{"formula": "ScZr2B4C", "sg": "R-3m, rhombohedral", "xc": "r²SCAN", "density [g/cm³]": 5.36, "energy above competing phases [meV/atom]": 35, "cohesive energy [eV/atom]": 6.93, "states at Fermi level [per eV per atom]": 0.19}